Calculated properties

| Formula | Symmetry | Theory | Shortest center-to-vertex distance in the Mg coordination polyhedron [Å] | Maximum first-shell bond length around magnesium [Å] |
|---|---|---|---|---|
| MgZn7O8 | C2/m | GGA-PBEsol | 2.110 | 2.115 |
| ordered Mg0.5Zn0.5SiN2 | P2_1, #4 | GGA-PBEsol | 2.055 | 2.111 |
| MgZnSi2O6 | Cm | GGA-PBEsol | 1.978 | 2.292 |
| ordered Mg0.25Cd0.5Zn0.25O | Pm, #6 | r2SCAN meta-GGA | 1.955 | 1.989 |
| ordered Mg0.875Zn0.125O | P2/m, #10 | GGA-PBE | 2.109 | 2.136 |
| MgCdZnO3 | Cm, #8 | GGA-PBEsol | 1.964 | 1.976 |
| ordered Mg0.5Cd0.25Zn0.25O | C2/m, #12 | GGA-PBEsol | 2.169 | 2.202 |
| Mg5Cd2O7 | C2/m, #12 | GGA-PBEsol | 2.050 | 2.278 |